First-principles data

r²SCAN+U predicts that MnCaF5 (space group C2/c) has a bulk modulus of 75 GPa. r²SCAN+U predicts that V3Zn2O8 (space group P63mc) has a bulk modulus of 163 GPa. r²SCAN+U predicts that Mn2SrF6 (space group Pbcn) has a bulk modulus of 72 GPa. DFT (r2SCAN) predicts that fergusonite TaErO4 (space group C2/c) has a bulk modulus of 173 GPa. r²SCAN+D4 gives C6F8 (space group P21/c) a bulk modulus of 8 GPa. r²SCAN+rVV10 gives In8SbAs7 (space group F-43m) a bulk modulus of 58 GPa. DFT (r2SCAN) gives Na3ScCl6 (space group P21/c) a bulk modulus of 25 GPa. DFT (r2SCAN) gives Ni3Hf2Si (space group P63/mmc) a bulk modulus of 192 GPa. DFT (r2SCAN) predicts that Ti4As3 (space group I-43d) has a bulk modulus of 141 GPa. DFT (r2SCAN) gives Th2BiN2 (space group I4/mmm) a bulk modulus of 74 GPa. DFT (r2SCAN) predicts that BaZnF4 (space group Cmc21) has a bulk modulus of 62 GPa. DFT (r2SCAN) gives Ti3Zr4 (space group P63/m) a bulk modulus of 101 GPa.